Calculated properties

We ran DFT-PBEsol on defect chalcopyrite Ga2ZnS4 and found that its effective mass of electrons is 0.22 m_0. In the lab, unstrained C (diamond, Fd-3m) shows an electron mass of 0.386 m_e (single crystal, conductivity, time-resolved cyclotron resonance). We ran PBE+D4 on diamond (C) ([001] axis strained uniaxially by +0.8%) and found that its effective mass of electrons is 0.40 m_0. In the lab, KI (Fm-3m) shows an electron mass of 0.54 m_e (rock salt, polaron mass). When KI (space group Fm-3m) is calculated with DFT-PBEsol, the effective mass of electrons is 0.32 m_0. We ran TASK on ZnCdMgTe3 (space group P3m1) and found that its effective mass of electrons is 0.17 m_0. We ran GLLB-SC on SnPdTi (space group F-43m) (cell parameters taken from HfPdSn) and found that its effective mass of electrons is 0.79 m_0. We ran DFT-PBEsol on scheelite-type CaSeO4 (cell parameters taken from CaMoO4) and found that its effective mass of electrons is 0.53 m_0. We ran MS2 on BAlN2 (space group P-4m2) and found that its effective mass of electrons is 0.41 m_0. We ran DFT-PBEsol on Li2CN2 (space group I4/mmm) (+3% equibiaxial strain in (001), other strain components zero) and found that its effective mass of electrons is 0.77 m_0.